| compound | symmetry | case | method | remark | surface energy σ [J/m2] |
|---|---|---|---|---|---|
| TaMoO4 | Cmmm, orthorhombic | (100)-oriented surface, 6.9 Å thick layer | DFT-HSE06 | doubtful: it includes the strain energy of another functional's geometry | 0.86 |
| MoIrAl | Imma, orthorhombic | (100)-oriented surface, 13.7 Å thick layer | DFT-HSE06 | doubtful: it includes the strain energy of another functional's geometry | 1.93 |
| LiMnF4 | P21/c, monoclinic | (110)-oriented surface, 8.5 Å thick layer | DFT-PBEsol | - | 0.62 |
| LaNiCuAl2 | P4/nmm, tetragonal | (100)-oriented surface, 4.2 Å thick layer | DFT-HSE06 | doubtful: it includes the strain energy of another functional's geometry | 1.28 |
| bismuth sulfide | R-3c, rhombohedral | (0001)-oriented surface, 9.3 Å thick layer | HSE12 | doubtful: it includes the strain energy of another functional's geometry | 0.33 |
| InBN2 | I-42d, tetragonal | (110)-oriented surface, 7.9 Å thick layer | HSEsol | doubtful: it includes the strain energy of another functional's geometry | 1.45 |
| PbSn4SeTe4 | I4/mmm, tetragonal | (100)-oriented surface, 4.4 Å thick layer | DFT-PBEsol | - | 0.26 |
| Bi2Te2Se | P21/m | (010) surface, 4.3 Å film | DFT (LDA) | doubtful: it includes the strain energy of another functional's geometry | 0.34 |
| U2Ir2Sn | P4/mbm | (100) surface, 3.8 Å film | PET-OMat-S (machine-learned potential) | - | 1.52 |
| Ta2CN | P-6m2, hexagonal | (11-20)-oriented surface, 5.9 Å thick layer | optB88-vdW | doubtful: it includes the strain energy of another functional's geometry | 3.09 |
| chromium nitride | I4/m, tetragonal | (101)-oriented surface, 8.5 Å thick layer | DFT (LDA) | doubtful: it includes the strain energy of another functional's geometry | 1.93 |
| Sc3Ag2Ga4 | C2/m, monoclinic | (010)-oriented surface, 8.8 Å thick layer | DFT-r2SCAN | - | 1.33 |
| K2N2Cl | C2/m, monoclinic | (010)-oriented surface, 8.4 Å thick layer | DFT-HSE06 | doubtful: it includes the strain energy of another functional's geometry | 0.22 |
| SrIr2As2 | I4/mmm, tetragonal | (100)-oriented surface, 6.1 Å thick layer | DFT-PBEsol | - | 1.21 |
| Y6SbTe3S2 | C2/m | (010) surface, 18.5 Å film | DFT-PBEsol | - | 1.05 |
| HgZn2Te3 | Cc, monoclinic | (010)-oriented surface, 13.2 Å thick layer | DFT-PBEsol | - | 0.25 |
| MgCd4S2Te3 | R3m, rhombohedral | (11-20)-oriented surface, 8.8 Å thick layer | PET-OMAD-S+D3(BJ) (machine-learned potential) | - | 0.47 |
| In3PAs2 | Imm2, orthorhombic | (100)-oriented surface, 8.5 Å thick layer | PET-MAD-S 1.6 (machine-learned potential) | - | 0.61 |
| Co2NiCu | R3m | (11-20) surface, 4.9 Å film | DFT-PBEsol | - | 2.61 |
| scandium monogermanide | Pnma, orthorhombic | (001)-oriented surface, 10.8 Å thick layer | DFT-HSE06 | doubtful: it includes the strain energy of another functional's geometry | 1.71 |
| Fe4Pt3Ni | P4/mmm, tetragonal | (110)-oriented surface, 7.5 Å thick layer | HSEsol | doubtful: it includes the strain energy of another functional's geometry | 2.34 |
| CsLuTe2 | R-3m, rhombohedral | (11-20)-oriented surface, 6.6 Å thick layer | DFT-HSE06 | - | 0.42 |
| Y3IrNi2Al3 | P-62m, hexagonal | (10-10)-oriented surface, 6.0 Å thick layer | DFT-HSE06 | doubtful: it includes the strain energy of another functional's geometry | 1.46 |
| CsAgSe4 | P212121, orthorhombic | (010)-oriented surface, 8.9 Å thick layer | DFT-PBEsol | doubtful: the cell's symmetry or starting geometry may have kept it from a lower structure | 0.30 |